r2SCAN run on diamond-cubic germanium (Fd-3m), substitutional C complexed with substitutional In, at the measured lattice, charge -1, atom: In with 1 C at 2.27 Å and 3 Ge at 2.60 to 2.61 Å, part of the defect finished: ground-state Bader charge of In = 0.64 e